transition-state theory on r2SCAN+rVV10 gives one N2 molecule in As2Se3 glass (bottleneck of one cell, d(center–nearest atom) = 2.36 Å in the unperturbed host, guest–host d_min = 2.76 Å for N···Se) (remark: not checked against measurements; a learned potential made the glass; one of the path's saddles is unconfirmed, so the barrier may be too low; a lower path may be missing; uncertain by an order of magnitude or more; a real film may be far more permeable) a log10 of the permeability in mol/(m s Pa) (that cell's, dilute gas, 25 °C) of -33.3, a log10 of the permeability in mol/(m s Pa) (that cell's, dilute gas, 200 °C) of -26.5 and a log10 of the permeability in mol/(m s Pa) (that cell's, dilute gas, 400 °C) of -23.0.
transition-state theory on r2SCAN+rVV10 gives one H2O molecule in GeO2 glass (bottleneck of one cell, d(center–nearest atom) = 2.43 Å in the unperturbed host, guest–host d_min = 1.84 Å for H···O) (remark: not checked against measurements; a learned potential made the glass; the gas only turns or shifts at the saddle; a lower path may be missing; uncertain by an order of magnitude or more; a real film may be far more permeable) a log10 of the permeability in mol/(m s Pa) (that cell's, dilute gas, 200 °C) of -15.3 and a log10 of the permeability in mol/(m s Pa) (that cell's, dilute gas, 400 °C) of -15.0.